Simulation summary

C at an interstitial site in the Σ9(114)[11̄0] symmetric tilt grain boundary of bcc W, one C atom per 0.21 nm² of GB area, tension normal to the GB at 0 K, lateral lattice parameters fixed, 34-site bicrystal, minimum width 4.5 Å, GB spacing 13 Å, strain relative to the length of the clean bicrystal; r2SCAN; distance between the C-W neighbours that the load stretches most (at 0% strain): 2.27 Å; largest interstitial hole radius at 0% strain, measured to the nearest atom centre: 1.9 Å